DFT results

vdW-DF-cx gives a sheet of Sc2BiSbSe4Te2 (space group Cm) (1 layer) (remark: doubtful) an electron affinity χ of 3.33 eV.

DFT-PBE gives a sheet of SnGeSSe (remark: doubtful) an electron affinity χ of 3.37 eV.

DFT (r2SCAN) gives a (010)-oriented GaAlS3 surface (space group Cc) (6.4 Å thick) an electron affinity χ of 3.64 eV.

DFT-PBE predicts that a (110)-oriented Li3PS2Se2 surface (space group Fmm2) (8.7 Å thick) has an electron affinity χ of 3.61 eV.

DFT-PBEsol predicts that a (100)-oriented RbKS3 surface (space group Cmc21) (11.0 Å thick) has an electron affinity χ of 3.24 eV.

r2SCAN+D3(BJ) gives a nanosheet of ZrSSe (space group C2/m) (2 monolayers) an electron affinity χ of 5.23 eV.

DFT (LDA) predicts that a (100)-oriented SnHfO4 surface (space group Cmmm) (6.8 Å thick) has an electron affinity χ of 6.25 eV.

When MgO (Fm-3m) is measured, the electron affinity is 1 eV. r2SCAN+rVV10 gives a (110)-oriented magnesium monoxide surface (8.9 Å thick) an electron affinity χ of 2.33 eV.